TiW7 (No. 123), (001) slab by r2SCAN -> surface energy 4.02 J/m²
Ti4GeN3 (P63/mmc) by r2SCAN -> shear modulus 141 GPa, Young's modulus 350 GPa
MgIn2SnN4 (No. 121) by r2SCAN -> density 6.02 g/cm³, energy above competing phases 19 meV/atom, cohesive energy 3.90 eV/atom
Ti3MoIr2 (Cmmm) by r2SCAN -> shear modulus 108 GPa, Young's modulus 279 GPa